GaAl2BN4 in I-42m, ε_biax = -2% in the (001) plane | DFT-PBEsol | average volume per atom: 9.2 A^3/atom
Ga2Te3 in I41md | DFT-r2SCAN | average volume per atom: 35.7 A^3/atom
Hf2ZrTi3Nb3Ga3 in Cmm2 | DFT-HSE06 | average volume per atom: 18.1 A^3/atom
Ag3AuIn8 in Pm-3m | DFT (LDA) | average volume per atom: 22.4 A^3/atom
In3Ga2As4Sb in R3m | DFT-r2SCAN | average volume per atom: 27.5 A^3/atom
Cd3Hg2SSe4 in R3m | LDA+U | average volume per atom: 27.0 A^3/atom
Ga6N2P2BiSb in P1 | SG4 | average volume per atom: 19.1 A^3/atom
Mo2CrS2Se4 in P3m1 | LDA+U (remark: not the ground state; doubtful) | average volume per atom: 18.7 A^3/atom
MgYCo4 in F-43m | HSEsol | average volume per atom: 14.6 A^3/atom
Pd2P in Fm-3m | DFT (LDA) | average volume per atom: 14.7 A^3/atom
BaSrF2 in R-3m, +1.5% biaxial strain in the (0001) plane | BLYP | average volume per atom: 30.0 A^3/atom
AlHfPd2 in P4/mmm | DFT-r2SCAN | average volume per atom: 15.9 A^3/atom
TiHfCAs in P63mc | r2SCAN+SOC | average volume per atom: 14.6 A^3/atom
NiCo4 in I4/m | BEEF-vdW | average volume per atom: 11.0 A^3/atom
Hf2SnSTeSe4 in P1 | rVV10 | average volume per atom: 27.2 A^3/atom
LaYTa2O8 in P2, +1.2% biaxial strain in the (001) plane | DFT-r2SCAN | average volume per atom: 13.3 A^3/atom